Simulation summary

## Zr6MnSb2 in P-62m
DFT-r2SCAN results
states at the Fermi level per eV per atom of its element (Zr 4d): 0.68
states at the Fermi level per eV per atom of its element (Mn 3d): 0.45
states at the Fermi level per eV per atom of its element (Sb 5s): 0.004
states at the Fermi level per eV per atom of its element (Sb 5p): 0.060